DFT results

formula	space group	method	result
Ni2PdGa	P4/mmm	r2SCAN	450 nm reflectance 62 %; 550 nm reflectance 67 %; 633 nm reflectance 69 %; 650 nm reflectance 69 %
Ca3RuIn3Sn2	P-62m	r2SCAN	net magnetic moment μ 0.0 μB/atom
VFe4Zn	F-43m	r2SCAN	local magnetic moment on V -2.26 μB; local magnetic moment on Fe 2.51 μB; local magnetic moment on Zn -0.09 μB
LaAgSbO	P4/nmm	r2SCAN	width of the hyperbolic region 0.81 eV; average interband dielectric loss factor ε″ over the 800–2500 nm band 9.1
Y8SnBi3Te4	R-3m	r2SCAN+rVV10	Te-5p N(EF) per eV per Te atom 0.069
FeRh3Ga2	P-3m1	r2SCAN	nearest-neighbour Rh–Ga distance 2.56 Å; nearest-neighbour Fe–Rh distance 2.60 Å
Ca6AuIn5	Cmmm	r2SCAN	nearest-neighbour Ca–Au distance 3.18 Å; nearest-neighbour Ca–In distance 3.22 Å
Sc2Ir2GaAl3	Cm	r2SCAN	Drude plasma frequency 4.26 eV; RMS Fermi velocity 4.61 ×10⁵ m/s; ρ0 × λ 13.3 ×10⁻¹⁶ Ω m²; smallest principal plasma frequency 3.90 eV; largest principal value of ωp 4.73 eV; product of bulk resistivity and mean free path (ρ0λ) along the optimal axis 11.3 ×10⁻¹⁶ Ω m²